Simulation summary

The recoil ejection of Cl from the surface of rearranged form of amorphous SiO2 with OH, then modified (OH replaced by Cl: 0.7 per nm²) (kick along the outward normal to the Cl atom, which has 1 Cl-Si bond to the surface and lies 0.81 Å below the highest atom, 1.45 nm² cell at 0 K) was studied in r2SCAN meta-GGA (remark: a learned potential made the glass; on a coarse k-mesh that may miss the band edges), where its theoretical initial band gap of the slab (before the kick) equals 6.44 eV.

An O atom (bonded to 4 Zn; 2.76 Å from the defect) at an O vacancy holding one H (charge -1; as H on metal; the missing O was bonded to 2 In and 2 Zn; nearest metals Zn at 1.8 Å, Zn at 2.0 Å, In at 2.3 Å, In at 2.7 Å and Zn at 3.4 Å) in non-crystalline In-Zn oxide of metal composition In:Zn = 1:5 was studied in r2SCAN meta-GGA (remark: not checked against measurements; a learned potential made the glass; it may ionize in a larger cell; metals trap two of the electrons, and in HSE06 such forms are almost never as stable as charge +1; without the cell's charged background, about 0.2 eV higher per unit of positive charge; with the core hole its sign may differ), where its ΔEB(O 1s, initial state) with respect to the pristine-film O average equals -0.35 eV and its O 1s binding energy shift without final-state effects, relative to the same atom in the absence of the defect equals -0.01 eV.

Within rev-vdW-DF2, Si_S in free-standing monolayer 1T-ZrS2 (remark: depends on the cell's size; a carrier spreads over the cell; not checked against measurements) is found to have a formation energy when neutral (from diamond-structure Si and α-S) of 3.99 eV.

An O atom (neighbours Ga at 1.87 Å (which has 4 O), Zn at 1.91 Å (3 O), In at 2.18 Å (5 O), In at 2.48 Å (6 O); 2.47 Å from the defect) at an O vacancy (charge +2; the missing O was bonded to 2 In, 1 Ga and 1 Zn; nearest metals In at 2.3 Å, In at 2.3 Å, Ga at 2.3 Å, Zn at 2.4 Å and Ga at 3.6 Å) in a-InGaZnO (In:Ga:Zn = 3:2:1) (convolved with a 1 eV broadening function, energies calibrated on the observed peak of ZnO) was studied in r²SCAN with half a core hole (remark: not checked against measurements; a learned potential made the glass; includes a lasting rearrangement of the glass), where its maximum cross-section σ_max of the 1st of 2 O K-edge absorption peaks equals 1.50 Mb and its maximum cross-section σ_max of O K-edge absorption peak 2 of 2 equals 0.95 Mb.

adsorbed NH3 on Ir(111) (cyclopentadienyl precoverage 1.2 nm⁻²) (simulation cell of 1.61 nm² in the surface plane) was studied in RPBE//rev-vdW-DF2 (remark: the same calculation in rev-vdW-DF2 missed its lab check on clean surfaces), where its adsorption energy E_ads (negative = bound) equals -0.46 eV.

cleavage of CHC* into C2* and H* on CsCl-structured RuSi(110) with Ru/Si termination and 14.4 preadsorbed Si per nm² (simulation cell of 0.97 nm² in the surface plane) was studied in harmonic transition-state theory on RPBE//rev-vdW-DF2 (remark: the surface itself rearranges; the barrier may be too high, as the path starts above the reactants' lowest state), where its lg(k_rev/s⁻¹) at 300 °C, site-normalised, unit coverages equals 2.7.

Within TASK, interstitial oxygen near the interface between amorphous HfO2 and the underlying amorphous InGaZn4O7 (4.0 Å from interface 2 in a-InGaZn4O7, bonded to 1 O for q = +2 and to 4 Zn for q = -2) (remark: one site in one model; shallow levels aren't counted) is found to have a most stable defect charge state with the Fermi energy at the amorphous InGaZn4O7 valence-band edge of 2 e and a stable charge q with the Fermi energy at the amorphous InGaZn4O7 conduction-band edge of -2 e.

A pair made of a vanadium dopant on a Si site and a vacant C site in 4H-SiC (4H polytype, charge 0, spin 1/2, on the hexagonal site of C and the hexagonal site of Si, about Cs symmetry, nucleus: V with 3 C at 2.05 Å, part of the defect and with the most spin) was studied in HSE06 hybrid DFT (remark: not checked against measurements), where its vanadium-51 quadrupolar coupling CQ equals 3.00 MHz and its quadrupole asymmetry parameter equals 0.83.

Within r2SCAN meta-GGA, a pair made of a Zr dopant on an Al site and a H interstitial defect (Zr_Al–H_i) in Al1 N1 (charge -1, Cs symmetry, local vibrational mode: the 3rd highest of 3) is found to have a deuterium isotopic shift Δν in the harmonic approximation (D substituted for the defect H) of -321.4 cm^-1 and a harmonic isotopic frequency ratio ω_H/ωD (D substituted for the H atom of the defect) of 1.352.

A neutral Si atom on As's site in clean (110) face of InAs (1.57 nm² slab cell) was studied in r²SCAN+rVV10, where its average silicon–host bond length in the first atomic layer of the surface equals 2.58 angstrom, its mean distance from Si in the second atomic layer to its bonded host neighbours equals 2.57 angstrom, its mean distance from Si in the third atomic layer to its bonded host neighbours equals 2.57 angstrom, its mean host–Si bond length, layer 4 equals 2.56 angstrom and its mean Si-host bond distance (Si in the 6th atomic layer) equals 2.55 angstrom.

Within r²SCAN+rVV10, a C atom (in C4H10AlO; bonded to 3 H and C; one of 2 alike) of reacted AlMe2(OiPr) (split into C4H10AlO (on Ge and Si) and CH3 (on Si)) on bare Si0.5Ge0.5(100) in the p(2×2) buckled-dimer reconstruction (θ = 0.82 nm⁻²) (remark: one random arrangement of the alloy; other products may be lower) is found to have an interatomic distance between bonded C and H atoms of 1.09 angstrom, a bond distance R(C–C) of 1.51 angstrom and a height relative to the topmost heavy atom of the surface before adsorption of 2.3 angstrom.

An O atom (bonded to 2 Ga and 1 Zn; 3.76 Å from the defect) at an O vacancy holding two H (charge 0; as two H on metals; the missing O was bonded to 2 Ga and 2 Zn; nearest metals Ga at 2.2 Å, Ga at 2.4 Å, Zn at 2.5 Å, Zn at 2.6 Å and Ga at 3.6 Å) in non-crystalline Ga-Zn oxide of metal composition Ga:Zn = 2:1 was studied in r2SCAN meta-GGA (remark: such values missed their lab check; a learned potential made the glass; the sign means little, as η is near 1), where its ¹⁷O quadrupole coupling C_Q (eQV_zz/h) equals -4.45 MHz and its η (EFG) equals 0.96.

Within DD-r²SCAN, an Os dopant on a Sn site (Os_Sn) in rutile SnO2 in P4_2/mnm (total spin moment of 0 μB in the +2 charge state and 1 μB in the +1 charge state, with a metastable structure in the +1 charge state) (remark: a lower electronic state was found; such values missed their lab check) is found to have a PL FWHM (0 K, electron capture, initial charge +2) of 0.51 eV.

Cleavage along a (01-12) plane decorated with H interstitials in Li1 O3 Ta1 in R3c (LiNbO3-type structure, 7.12 H per nm² or 2 per primitive cell of the plane, neutral cell, cut between atomic planes 1.03 Å apart, with Li outermost on one side and O on the other, with H in the crystal before cleaving) was studied in r2SCAN meta-GGA, where its q_Bader(H), lower of 2 distinct values equals -0.43 e, its higher of the 2 distinct H Bader charges equals 0.62 e, its shortest hydrogen-oxygen distance equals 0.994 angstrom, its expansion perpendicular to the sheet equals 0.19 angstrom and its shortest hydrogen-tantalum distance equals 1.719 angstrom.

Within HSE06 hybrid DFT, a K interstitial defect (K_i) in Al1 Sb1 (each chemical potential set to the energy per atom of the pure element) (remark: a lower state may be missing; not checked against measurements) is found to have a formation energy (EF = Eg/2) of 1.68 eV, an equilibrium charge state for a mid-gap Fermi level of 1 e and an E_form at the VBM (q = +1) of 0.80 eV.

The reaction HBr(g) → HBr(surface, split or whole) on hexagonal La2O3(0001) dosed from the pristine state to 0.8 adsorbed HBr per nm² (lateral cell area of 1.20 nm²) was studied in HSE06//r²SCAN+rVV10 (remark: not checked against measurements), where its mean reaction energy between zero coverage and this coverage equals -1.89 eV.

A pair made of a Ga dopant on an In site and a N dopant on an O site (Ga_In–N_O) in bixbyite In2O3 in Ia-3 (charge +2, spin 1/2, on the In site with 6 O at a mean 2.19 Å, about C1 symmetry, nucleus: O with 1 N at 1.36 Å and 2 In at 2.26 to 2.34 Å, 1.36 Å from the atom with the most spin) was studied in PBEsol on HSE06 geometries, where its isotropic ¹⁷O HFCC equals -10.8 MHz, its axial component of the ¹⁷O hyperfine tensor, (A∥ − A_iso)/2 equals -38.5 MHz, its oxygen-17 quadrupole coupling constant (QCC) equals -10.4 MHz and its atomic spin population (Voronoi partitioning) equals 0.229 electrons.

Within HSE06 on r²SCAN+rVV10 geometries, an isolated slab with 3 metal-atom layers built from bulk P42/nmc HfO2 in the (100) orientation (clean slab, indexed to a 3.6 × 3.6 × 5.2 Å bulk cell) (remark: not checked against measurements; the film left that phase as it relaxed, and what it became depends on the search) is found to have a size of the vacuum-level shift from one face to the other of 0.54 eV.

Within RPBE, Ni3 Sn4 in C2/m (remark: not checked against measurements) is found to have an areal ballistic conductance for transport normal to the (001) plane of 0.472 ×10¹⁵ S/m², an areal ballistic conductance for transport normal to the (100) plane of 0.419 ×10¹⁵ S/m², an areal ballistic conductance for transport normal to the (010) plane of 0.609 ×10¹⁵ S/m², an areal ballistic conductance for transport normal to the (110) plane of 0.591 ×10¹⁵ S/m², an areal ballistic conductance for transport normal to the (101) plane of 0.417 ×10¹⁵ S/m² and an areal ballistic conductance for transport normal to the (011) plane of 0.587 ×10¹⁵ S/m².

The band of the O-H stretch of hydrogen-bonded OH bonded to two Al (the lower in wavenumber of 2 such; one mode per cell) on amorphous Al2O3 with 7.2 OH per nm² (1.1 nm² cell) was studied in DFT (PBEsol) (remark: one small patch, and a learned potential made the glass), where its mean bond distance of the stretching bonds equals 1.004 angstrom.

A Ga atom (bonded to 5 O; 3.85 Å from the defect) at interstitial H (charge +1; as a hydroxyl; nearest metals In at 2.5 Å, In at 2.6 Å, In at 2.6 Å, In at 2.7 Å and Ga at 2.8 Å) in a-InGaZnO (In:Ga:Zn = 4:1:1) was studied in r2SCAN meta-GGA (remark: not checked against measurements; a learned potential made the glass; without the cell's charged background, about 0.2 eV higher per unit of positive charge; with the core hole its sign may differ), where its ΔEB(Ga 1s, initial state) with respect to the pristine-film Ga average equals 0.19 eV and its Ga 1s binding energy shift without final-state effects, relative to the same atom in the absence of the defect equals 0.04 eV.

Ir at the Σ13 (510)[001] STGB in bcc Mo (most energetically favourable site, 1 impurity atom per 0.76 nm²) was studied in r2SCAN meta-GGA, where its distance from the Ir solute to the nearest Mo atom equals 2.55 angstrom, its Bader charge on the Ir solute atom equals -1.37 e and its Voronoi volume VV of solute Ir equals 15.8 Å^3.

SiH3 adsorbed on Rh(211) precovered with 1.7 hfac per nm² (1.78 nm² cell, hfac: hexafluoroacetylacetonate) was studied in rev-vdW-DF2 (remark: an adsorbed state may be short-lived; the layer has a lower arrangement that the search missed; the search may have missed a lower arrangement of the layer), where its closest Si(ads)–Rh(surf) contact equals 2.30 angstrom, its closest H(ads)–Rh(surf) contact equals 1.65 angstrom and its longest intra-adsorbate Si-H bond length equals 1.86 angstrom.

Within DD-PBE0 on HSE06 geometries, an Al dopant on a Si site (Al_Si) in zircon (ZrSiO4) (charge +1, spin 1, about C2 symmetry, nucleus: O with 1 Si at 1.63 Å and 2 Zr at 2.13 to 2.32 Å, 2.79 Å from the atom with the most spin, mean of 2 alike) (remark: a lower, rearranged state exists) is found to have an isotropic ¹⁷O HFCC of -2.93 MHz, an axial component of the ¹⁷O hyperfine tensor, (A∥ − A_iso)/2 of -3.24 MHz, an oxygen-17 quadrupole coupling constant (QCC) of 3.00 MHz and an atomic spin population (Voronoi partitioning) of 0.035 electrons.

Within HSE06 hybrid DFT, a Co dopant on a Mg site (Co_Mg) in Mg1 Se2 Zn1 in P-4m2 (ordered alloy) is found to have a d_min(Co–Se), q = 0 of 2.45 angstrom, a displacement of Co from the lattice site in charge state 0 of 0.01 angstrom, a d_min(Co–Se), q = -1 of 2.42 angstrom and a displacement of Co from the lattice site in charge state -1 of 0.15 angstrom.

A pair made of a F dopant on an O site and a Ti dopant on a Hf site (F_O–Ti_Hf) in zircon-type HfSiO4 (charge -1, spin 1, about Cs symmetry, nucleus: Si with 4 O at 1.60 to 1.63 Å, 3.51 Å from the atom with the most spin) was studied in HSE06 hybrid DFT, where its atomic spin population (Voronoi partitioning) equals 0.005 electrons, its PAW-sphere s spin population of the atom equals 0.001 electrons, its l = 1 component of the spin population in the atom's PAW sphere equals 0.002 electrons and its atomic d spin population ρd (PAW sphere) equals 0.001 electrons.

Ge-doped InAlP2 (P4̅m2), 1.56% Ge_P, 3.4×10²⁰ cm⁻³ (neutral dopants arranged periodically in an ordered alloy, fixed undoped r2SCAN cell, without spin-orbit interaction) was studied in r2SCAN meta-GGA (remark: not checked against measurements), where its theoretical ⟨E⟩ − Ev of the minority-spin impurity band in the bandgap equals 0.36 eV, its theoretical onset of the impurity band in the gap (minority spin, VBM set to zero) equals 0.24 eV, its theoretical energy above Ev of the top of the minority-spin impurity band in the band gap equals 0.52 eV, its band filling of the minority-spin impurity states in the gap equals 0.0 %, its weight of the minority-spin in-gap impurity states on the Ge site equals 25 % and its percentage of the dopant-induced minority-spin band in the gap residing on the atoms next to germanium equals 25 %.

Within PBEsol on HSE06 geometries, Ru on Ti's site in rutile TiO2 in P42/mnm (charge -1, spin 1/2, about D2h symmetry, nucleus: Ti with 6 O at 1.94 to 2.01 Å, 3.57 Å from the atom with the most spin, mean of 4 alike) (remark: not checked against measurements) is found to have a nuclear quadrupole coupling constant CQ of ⁴⁷Ti of -16.7 MHz.

Within HSE06//r²SCAN+rVV10, the removal of one surface atom as NH3(g) on a-Si2N2O bearing 1.7 NH2, 3.4 OH and 3.4 NH nm⁻², after adsorption of 5.1 HF nm⁻² (lateral cell area of 1.18 nm²) (remark: not checked against measurements; a rebuilt layer, which a real surface needn't reach; an upper bound; one patch of a glass that a learned potential made; the starting surface has a lower form) is found to have an energy of removal at the most favourable site found, using surface ligands where any are needed of 0.45 eV.

The reaction La(HCOO)2* + Cl* + HCOOH(g) → La(HCOO)3* + HCl(g) at a top La atom (originally bonded to 8 Cl) on LaCl3(10-10) (1.96 nm² cell) was studied in RPBE//r²SCAN+rVV10 (remark: not checked against measurements), where its ΔE_rxn for the ligand-uptake step equals 0.32 eV.

the gas-phase dissociative ionization e⁻ + IrCp(vtms) → IrCp⁺ + SiMe3(vinyl) + 2 e⁻ (vtms: vinyltrimethylsilane) was studied in B2GP-PLYP-D3(BJ)//ωB97X-D3(BJ) (remark: not checked against measurements), where its thermodynamic energy threshold E_thr at 0 K equals 10.10 eV.

An ordered monolayer of the phosphonic acid C6H7O3P (R-PO(OH)2 → RPO3* + H2, R = phenyl) on bare Au(111) was studied in r²SCAN+rVV10 on rev-vdW-DF2 geometries (remark: this kind of calculation missed its lab check; without the herringbone reconstruction), where its packing density with the lowest energy per molecule among 3.43, 3.92 and 4.58 equals 4.58 molecules/nm².